monoclinic ZnMg3Ge4O12 [C2] was studied in DFT-PBEsol, where its electron band mass equals 0.32 m₀.
tetragonal barium molybdate(VI) [I4_1/amd] was studied in DFT-r2SCAN, where its electron band mass equals 1.11 m₀.